formula, functional, activation energy E_a (reference: reactants adsorbed separately) [eV]
CH2CHCHCH + O → CH2CHCCH + OH reaction with all species adsorbed on Ir(100), RPBE//rev-vdW-DF2, 1.40